First-principles data

According to HSE06@PBE, PbSrGeO4 [P212121, #19] (remark: doubtful: the k-points may have missed a band edge, or a crossing of bands) has a computed band gap of 4.83 eV. According to DFT (LDA), Ca2Mn2O5 (calcium manganese oxide) [Pbam, #55] (remark: not the ground state) has a net moment of 0.88 μB/atom.